| formula | symmetry | case | theory | remark | result |
|---|---|---|---|---|---|
| β-Si$_3$N$_4$(0001) (NH$_2$: 6.0/nm², NH: 6.0/nm²) | - | reaction N-Ta(NH2)(NMe2)3* + NH3 → N-Ta(NH2)2(NMe2)2* + HNMe2 (co-reactant's ligand exchange; following N-H* + Ta(NMe2)5 → N-Ta(NMe2)4* + HNMe2 and then N-Ta(NMe2)4* + NH3 → N-Ta(NH2)(NMe2)3* + HNMe2; the grafted Ta is bonded to one NH of the surface), 1.50 nm² supercell | r2SCAN+rVV10 | - | E$_{HOMO}$ − E$_{vac}$ of the slab after the reaction step with any gaseous product removed -4.47 eV; lowest unoccupied orbital energy of the slab on the vacuum scale after the step, once any gaseous product has left -1.02 eV; reaction-induced change in the cell's outward surface dipole, with any gaseous byproduct removed, relative to the surface before the step -0.12 e Å |
| AlN(10-10), with one NH2 on each top Al and one H on each top N | - | band of the Al-N stretch of NH bonded to Al and Hf (one mode per cell) at the reacting site after the step N-H* + Hf(NMe2)4 → N-Hf(NMe2)3* + HNMe2, 0.9 nm² cell | r2SCAN+rVV10 | noisy force constants; the product may have lower forms | Cartesian interatomic force constant along the bond 15.7 eV/Å²; share of the assigned vibration in the band 55 % |
| amorphous gallium zinc oxide (5:1 Ga:Zn) with one O replaced by F | - | site-averaged | HSE06 | a learned potential made the glass; not checked against measurements; a lower hop is often missed; one hop doesn't show how mobile it is | lowest E$_m$ for one F hop, q = +1 1.29 eV |
| Rh interstitial in a-Nb$_2$O$_5$ | - | total cell charge 0, mean over cells of the lowest-energy site | HSE06 on r2SCAN geometries | not checked against measurements; a learned potential made the glass; an electronic state is unsure; the glass settled further in some cells | E$_{sol}$ (ref. free Rh atom) -2.64 eV |
| beta-Ga2O3 | C2/m | N on O's site next to a vacancy of Ga, on the Ga site with 4 O neighbours at a mean 1.84 Å and the O site with 3 Ga neighbours at a mean 1.87 Å, net spin 0 μB at charge -2 and 1 μB at charge -3 | DD-r2SCAN | one charge is never the lowest (negative U); the pair isn't bound at some charges | (3−/2−) defect level above the top of the valence band 3.39 eV; (3−/2−) defect level below the bottom of the conduction band 2.15 eV |
| cubic W | Pm$\bar{3}$n | vacancy-mediated migration of vanadium, occupying the W lattice site, associated with a missing W atom | r²SCAN | this method missed its lab check on differences between solutes | intrinsic diffusion activation energy (equilibrium vacancies) 6.67 eV; activation energy for diffusion with a frozen-in vacancy concentration 2.90 eV |
| isolated W adatom on H-terminated Si(100)-(2×1) (one H per dimer atom) | - | - | r2SCAN+rVV10 | this method missed its lab check on metal adatoms; one such structure, met by chance | adsorption energy relative to the gas-phase atom after incorporation into or restructuring of the surface -4.904 eV |
| aqueous half-reaction [As(C2O4)(OH)4]⁻ + 2 e⁻ ⇌ [AsO2(C2O4)]³⁻ + 2 H2O | - | ligand, in any protonation state: oxalate | r2SCAN-D4/SMD//B3LYP-D4 with no outer waters and a literature proton hydration energy | the same calculation in ωB97M-V/SMD missed its lab check; the method's mean absolute error on like measurements is 0.26 V | E° vs SHE -0.54 V |
| gaseous ZnCl2(OMe2) | - | name: dichloro(dimethyl ether)zinc | G0W0@ωB97X-D3(BJ)//ωB97X-D3(BJ) | not checked against measurements | vertical ionization energy from occupied level 2 (counted from the HOMO, degenerate levels as one) 11.2 eV; vertical ionization energy from occupied level 3 (counted from the HOMO, degenerate levels as one) 11.4 eV; vertical ionization energy from occupied level 4 (counted from the HOMO, degenerate levels as one) 12.0 eV; vertical ionization energy from occupied level 5 (counted from the HOMO, degenerate levels as one) 12.1 eV; vertical ionization energy from occupied level 6 (counted from the HOMO, degenerate levels as one) 12.5 eV; vertical ionization energy from occupied level 7 (counted from the HOMO, degenerate levels as one) 14.3 eV |
| amorphous SiOC (9 at.% C, no H, modeled as Si$_{42}$C$_{10}$O$_{64}$) | - | reaction Si-O + H2S → Si-SH + H-O of one molecule with one Si-O bond, in the transition state, for a 1.67 Å bond chosen as representative, where the Si under attack is bound to 3 O and 1 C and the departing O to 2 Si at 131° to the bond | r2SCAN+rVV10 | the glass is a bond-switching model; other bonds change too; the highest of 2 saddles | leaving-group distance d(Si–O_lg) at the attacked Si 2.05 Å; d(Si–S) between the attacked atom and the S from the molecule 2.94 Å; distance between the S of the molecule and the transferred H 2.32 Å; distance between the leaving O and the transferred H 0.99 Å |
| amorphous In-Ga-Zn-O (In:Ga:Zn = 3:1:2) | - | In atom (neighbours O at 2.11, 2.12, 2.14 and 2.19 Å; H at 1.82 Å; nearest metal Zn at 2.95 Å; 1.82 Å from the defect) at interstitial H (charge -1; as H on metal; nearest metals In at 1.8 Å, Zn at 2.0 Å, Ga at 2.7 Å, In at 2.8 Å and Zn at 2.9 Å) | HSE06 on r2SCAN geometries | such values missed their lab check, which had only other elements; a learned potential made the glass; usually not the lowest form at this charge; includes a lasting rearrangement of the glass | ¹¹⁵In quadrupolar coupling constant C_Q 272 MHz; asymmetry η$_Q$ of the quadrupole coupling tensor 0.65 |
| Hf(NH)F2(ads) → HfNF2(ads) + H(ads) on HfN(100) with mixed Hf/N termination | - | - | harmonic transition-state theory on r2SCAN+rVV10//rev-vdW-DF2 | the same calculation in rev-vdW-DF2 missed its lab check on barriers; the barrier may be too low, as DFT didn't follow the whole path | 200 °C forward rate constant, log10(k/s⁻¹) 3.4; 300 °C forward rate constant, log10(k/s⁻¹) 4.9; 400 °C forward rate constant, log10(k/s⁻¹) 6.0; common logarithm of the rate constant of the back reaction in s⁻¹ per site, at 300 °C and unit coverages 4.2 |
| HF-induced splitting of InF$_2$(H$_2$O)-NHIn(OH)$_2$(H$_2$O) (InN model cluster) at its In–N bond under aqueous conditions | - | 1 M etchant, 3 more waters treated explicitly, bond from the metal to the incoming group forms first | ωB97M-V/SMD//B3LYP-D4 | this method missed its lab check; the metal has fewer neighbors than in many solids, so may react far more easily than its film; the metal may hold too few waters; ωB97M-V's barriers on metals are below measured ones; forms with a further bridge, which can be much lower, were left out | gas-phase electronic contribution to the activation free energy at 25 °C 64.9 kJ/mol; contribution of implicit solvation to the free energy of activation at 25 °C 11.5 kJ/mol; ΔZPE term of the free-energy barrier ΔG‡ at 25 °C -2.8 kJ/mol; thermal enthalpy contribution to ΔG‡ at 25 °C -3.4 kJ/mol; contribution of the entropy of activation to ΔG‡ at 25 °C (−TΔS‡) 6.7 kJ/mol |
| α-cristobalite SiO2(101) with 4.9 F per nm² | - | ligand transfer F* + BF2Cl → Cl* + BF3, which hands Cl to a top Si atom (originally bonded to 3 O and 1 F), 1.63 nm² cell | HSE06-D3(BJ)//r2SCAN+rVV10 | not checked against measurements | pre-reaction adsorption energy, negative for a bound state -0.27 eV; ΔE$_{rxn}$ (separated reactants → separated products) -0.19 eV; reaction energy to the adsorbed products, referenced to the separated reactants, excluding desorption -0.40 eV; desorption energy (E$_{des}$) of the gas-phase product 0.22 eV |
| amorphous Al$_2$O$_3$ on an amorphous In$_3$GaZn$_2$O$_8$ substrate | - | O atom (bonded to 3 Al at 1.77 to 1.94 Å; 2.4 Å from the defect's centre; 4.5 Å into the amorphous Al2O3 from the interface) at an O vacancy (charge +2; 3.3 Å into the amorphous Al2O3 from the interface) in a stack | HSE06 ΔSCF | atoms' shifts narrowly missed their lab check; one small model of the interface; includes a wider rearrangement of the stack | defect-induced shift in the O 1s binding energy of the same atom 1.22 eV |
| monoclinic ZrO$_2$ | P2$_1$/c | Mo at an interstitial site (Mo$_{\mathrm{i}}$) | r2SCAN with HSE06 band edges | a lower state may be missing; a charge may not be stable | lowest stable charge state q -2 e |